DFT results

Formula	Case	Functional	Remark	Formation energy at the most stable site (charge +1) [eV]	Formation energy at the most stable site (charge -1, counting only the hydride at -1) [eV]
interstitial H in non-crystalline InGaZnO4	168-atom sample no. 4, Fermi level at the conduction band minimum, against ½H2	hybrid DFT (HSE06)	a learned potential made the glass; not checked against measurements	-1.11	0.67